DFT results

At the scalar-relativistic MP2 level, an isolated pair of neutral P and Te atoms (lowest electronic state found, relative to the separate atoms) (remark: not checked against measurements) shows an interaction energy (0.45 Å apart) of 1937.5 eV, an interaction energy (0.5 Å apart) of 1446.7 eV, an interaction energy (0.6 Å apart) of 862.4 eV, an interaction energy (0.7 Å apart) of 521.4 eV, an interaction energy (0.8 Å apart) of 319.3 eV and an interaction energy (0.9 Å apart) of 203.1 eV.

According to scalar-relativistic Hartree-Fock, an isolated neutral Sb–Tl atom pair (lowest electronic state found, relative to the separate atoms) (remark: not checked against measurements) has an interaction energy (0.4 Å apart) of 8905.3 eV, an interaction energy (0.45 Å apart) of 6246.4 eV, an interaction energy (0.5 Å apart) of 4541.1 eV, an interaction energy (0.6 Å apart) of 2568.2 eV, an interaction energy (0.7 Å apart) of 1498.2 eV and an interaction energy (0.8 Å apart) of 904.4 eV.

At the scalar-relativistic ωB97M-V level, an isolated pair of neutral Ge and Os atoms (lowest electronic state found, relative to the separate atoms) (remark: not checked against measurements) shows an interaction energy (0.35 Å apart) of 8385.3 eV, an interaction energy (0.4 Å apart) of 5707.3 eV, an interaction energy (0.45 Å apart) of 4018.7 eV, an interaction energy (0.5 Å apart) of 2886.5 eV, an interaction energy (0.6 Å apart) of 1510.0 eV and an interaction energy (0.7 Å apart) of 828.7 eV.

According to scalar-relativistic Hartree-Fock, an isolated neutral Xe–Pb atom pair (lowest electronic state found, relative to the separate atoms) (remark: not checked against measurements) has an interaction energy (0.4 Å apart) of 9349.3 eV, an interaction energy (0.45 Å apart) of 6586.5 eV, an interaction energy (0.5 Å apart) of 4805.0 eV, an interaction energy (0.6 Å apart) of 2714.7 eV, an interaction energy (0.7 Å apart) of 1593.4 eV and an interaction energy (0.8 Å apart) of 985.4 eV.